SrScPd intermetallic (P4/nmm) | r2SCAN | Sr 4d partial density of states at the Fermi level per eV per Sr atom: 0.69 | Sc 3d partial density of states at the Fermi level per eV per Sc atom: 1.22 | Pd 4d partial density of states at the Fermi level per eV per Pd atom: 0.14
silver copper fluoride (Ag₃CuF₇) (Cc) | r²SCAN+U | mean atomic volume: 13.7 Å3/atom
LiPdPtGa intermetallic (I4̄m2) | r2SCAN | Fermi-level density of states g(E_F) in the presence of SOC: 0.20 per eV per atom
Ti₂VCu intermetallic (P4/mmm) | r2SCAN | ρλ along the worst axis: 23.0 ×10⁻¹⁶ Ω m² | degree of transport spin polarisation: -8 %
C₈H₈O₄W (Aea2) | r²SCAN+rVV10 | electron band mass: 2.40 m_0
NaGdOSe (I4̄m2) | r²SCAN shifted to the HSE06 gap | direct absorption onset at α = 1 μm⁻¹: 2.92 eV | calculated E_onset − E_g: 0.32 eV | direct absorption onset at α = 10 μm⁻¹: 3.93 eV | α_direct at λ = 589 nm: 0.00 per μm | theoretical maximum power conversion efficiency of a 0.5 μm thick solar cell from direct absorption: 4.8 %
CaNi₆Zn₆ intermetallic (Immm) | r2SCAN | plasma frequency: 3.99 eV | root-mean-square Fermi velocity: 3.97 ×10⁵ m/s | ρλ: 13.2 ×10⁻¹⁶ Ω m² | lowest plasma frequency ω_p: 2.98 eV | maximum plasma frequency: 5.17 eV | product of resistivity and electron mean free path along the most favourable axis: 8.72 ×10⁻¹⁶ Ω m²
Au2CuSi (Imm2) | r2SCAN | optical reflectivity R at 450 nm: 60 % | optical reflectivity R at 550 nm: 62 % | optical reflectivity R at 633 nm: 62 % | optical reflectivity R at 650 nm: 63 %